Calculated properties

Zr4Ni3Rh in Pmm2 was studied in DFT (r2SCAN), where its interband imaginary permittivity ε″ at 0.5 eV equals 85, its interband imaginary permittivity ε″ at 0.75 eV equals 57, its interband imaginary permittivity ε″ at 1 eV equals 42, its interband imaginary permittivity ε″ at 1.25 eV equals 31, its interband imaginary permittivity ε″ at 1.5 eV equals 28 and its interband imaginary permittivity ε″ at 2 eV equals 21.
Within DFT (r2SCAN), MnCo2GaN in P4/mmm, #123 is found to have a cell volume per atom of 11 Å³/atom.
CaRhPdSn2 in P4/nmm, #129 was studied in DFT (r2SCAN), where its EFG tensor eigenvalue Vzz for Ca equals 0.22 ×10²¹ V/m², its Ca quadrupolar asymmetry parameter ηQ equals 0.00, its magnitude of e²qQ/h at the Ca site equals 0.222 MHz, its max. NQR freq. (Ca) equals 0.048 MHz, its EFG tensor eigenvalue Vzz for Rh equals 1.59 ×10²¹ V/m² and its Rh quadrupolar asymmetry parameter ηQ equals 0.00.
Mg2PdCuGa4 in Amm2, #38 was studied in DFT (r2SCAN), where its plasma frequency equals 5.74 eV, its square root of the mean-square Fermi velocity equals 9.53 ×10⁵ m/s, its interconnect figure of merit ρλ equals 15.0 ×10⁻¹⁶ Ω m², its ωp,min equals 4.68 eV, its ωp,max equals 7.00 eV and its resistivity–mean free path product along the best axis equals 10.6 ×10⁻¹⁶ Ω m².
Within r2SCAN+rVV10, YbMg2Bi2 in P-3m1, #164 is found to have a L* of 69, an a* value of 0.00, a b* of -10 and a CIELAB chroma of 10.
Within DFT (r2SCAN), Sc5IrAu2 in Pbam, #55 is found to have a Fermi-level density of states of 0.76 per eV per atom.
Rb4MgCl6 in R-3c was studied in r2SCAN+rVV10, where its average net Bader charge per Rb atom equals 0.86 e, its average net Bader charge per Mg atom equals 1.74 e and its average net Bader charge per Cl atom equals -0.86 e.
Within r2SCAN+rVV10, Tl4SeClF in P21/m, #11 is found to have a per-atom electron population of the occupied Cl(3p) states of 5.5, a centroid of the occupied Cl 3p PDOS (E_VBM = 0) of -2.89 eV, a per-atom electron population of the occupied F(2p) states of 5.6 and a centroid of the occupied F 2p PDOS (E_VBM = 0) of -4.87 eV.